First-principles data

With r2SCAN on HSE06 geometries, we obtain for Sr on La's site next to interstitial H in hexagonal La2O3 in P-3m1 (charge -1, spin 1/2, about Cs symmetry, nucleus: La with 7 O at 2.35 to 2.74 Å, 4.84 Å from the atom with the most spin, mean of 2 alike) (remark: this charge is never the stable one; the isotropic part lacks core polarization) a ¹³⁹La isotropic hyperfine coupling constant of 23.3 MHz and a lanthanum-139 axial hyperfine parameter b (with A∥ = a + 2b) of 3.52 MHz.